At the derived from AFQMC on cohesion (with the RPA's size correction) level, Li4CdO3 in #44 shows an electron correlation contribution to the cohesive energy of 1.48 eV/atom.

According to derived from AFQMC on cohesion (with the RPA's size correction), AlAsO4 in #82 has an electron correlation contribution to the cohesive energy of 2.01 eV/atom.

At the derived from AFQMC on cohesion (with the RPA's size correction) level, Rb2Mg2S3 in C2/m shows an electron correlation contribution to the cohesive energy of 1.09 eV/atom.

According to derived from AFQMC on cohesion (with the RPA's size correction), Mg2BeN2 in #139 has an electron correlation contribution to the cohesive energy of 1.64 eV/atom.